Within hybrid DFT (HSE06), Ti on Si's site next to interstitial N in 4H-SiC (P63mc) (4H polytype, charge +2, spin 1/2, on the quasi-cubic site of Si, about Cs symmetry, nucleus: C with 3 Si at 1.85 to 1.87 Å and 1 Ti at 1.96 Å, 2.71 Å from the atom with the most spin, mean of 2 alike) is found to have a ¹³C isotropic hyperfine parameter a$_{iso}$ of 11.0 MHz, an anisotropic ¹³C HFC A$_{aniso}$ (A∥ = A$_{iso}$ + 2A_aniso) of 3.71 MHz, a Voronoi spin population of the atom of 0.030 electrons, a s-orbital spin population in the atom's PAW sphere of 0.002 electrons and a N$_p$↑ − N$_p$↓ in the atom's PAW sphere of 0.017 electrons.
Within r²SCAN on HSE06 geometries, C on O's site next to C on O's site in α-Al2O3 (R-3c) (charge 0, spin 1, about C1 symmetry, nucleus: C with 1 C at 1.43 Å and 3 Al at 1.94 to 2.06 Å, part of the defect and with the most spin) (remark: in a test radical the isotropic part was over 25% off the all-electron value) is found to have a ¹³C isotropic hyperfine parameter a$_{iso}$ of 36.8 MHz and an anisotropic ¹³C HFC A$_{aniso}$ (A∥ = A$_{iso}$ + 2A_aniso) of -17.9 MHz.